First-principles data

compound & space group & case & theory & result \\
\hline
hafnium tungsten chromium nitride Hf$_{2}$WCrN$_{2}$ & P4mm & - & PET-OMat-S (machine-learned potential) & frequency of the lowest Γ-point optical mode (negative values denote imaginary frequencies) 99.74 cm⁻¹ \\
Na2SrPbS4 & I-42m & on the lattice of Na2SrGeS4 & r²SCAN & average distance from each atom to its closest neighbor 2.593 Å; average distance from the Pb site to its 4 nearest neighbors 2.477 Å \\